Calculated properties

At the r2SCAN+rVV10 level, a shorted capacitor of polar (Pca21) HfO2 (001) between Mo(110) electrodes (8 cation planes thick, bcc Mo strained to fit the film, abrupt single-domain model, polarization counted from cubic fluorite, polarized from bottom to top, with one O moved from the film's outermost layer into the electrode at the top interface, one per 79 Å², neutral cell, planes counted from the interface that the polarization points away from) (remark: not checked against measurements) shows a density of states at the Fermi level in cation plane 7 of 0.010 per eV per cation and a density of states at the Fermi level in cation plane 8 of 0.20 per eV per cation.
According to r2SCAN+rVV10, a wurtzite Al₀.₆₇Sc₀.₃₃N(0001) capacitor with short-circuited W(110) electrodes (8 cation planes thick, ordered alloy with zigzag chains of the rarer cation, bcc W strained to fit the film, abrupt single-domain model, with 1/3 N removed for each outermost cation at its top interface, polarized away from the top interface, planes counted from the interface that the polarization points away from) (remark: not checked against measurements) has a density of states at the Fermi level in cation plane 7 of 0.0097 per eV per cation and a density of states at the Fermi level in cation plane 8 of 0.044 per eV per cation.